DFT results

formula & space group & case & functional & remark & result \\
\hline
gas-phase EI fragmentation LaCl2Br + e⁻ → [LaClBr]⁺ + Cl + 2e⁻ & - & - & ωB97M-V//ωB97X-D3(BJ) & not checked against measurements & thermochemical reaction threshold ΔE(0 K) 11.28 eV \\
gas-phase dissociative ionization e⁻ + APTES → Si(OEt)3⁺ + NH2CH2CH2CH2 + 2 e⁻ & - & parent molecule: (3-aminopropyl)triethoxysilane & ωB97M-V//ωB97X-D3(BJ) & not checked against measurements & thermochemical reaction threshold ΔE(0 K) 9.83 eV \\
MoS2 & P63/mmc & 2H polytype, in tension along [2-1-10], other stresses relaxed & r2SCAN+rVV10 & - & initial modulus of elasticity 215 GPa \\
amorphous InGaZnO_x (In/Ga/Zn molar ratio 3/1/2) & - & O atom (bonded to 2 In and 1 Zn; 3.09 Å from the defect) at an O vacancy holding two H (charge +2; as one H on metal and a hydroxyl; the missing O was bonded to 4 In; nearest metals In at 2.0 Å, In at 2.2 Å, In at 2.3 Å, In at 2.5 Å and Ga at 3.5 Å) & r²SCAN & not checked against measurements; a learned potential made the glass; includes a lasting rearrangement of the glass; without the cell's charged background, about 0.2 eV higher per unit of positive charge; with the core hole its sign may differ & O 1s binding energy shift in the initial-state approximation, relative to the O mean in the pristine film 0.39 eV; initial-state contribution to the O 1s binding energy shift, referenced to the same atom with no defect present 0.27 eV \\